Calculated properties

We ran rev-vdW-DF2 on solid Re(Me)4O (molecular crystal, space group C2/c, 2 formula units per primitive cell) and found that its mass density is 2.691 g/cm³, its cell edge length parallel to the unique axis is 5.542 Å and its lowest optic mode frequency at the Brillouin-zone centre is 30 cm⁻¹.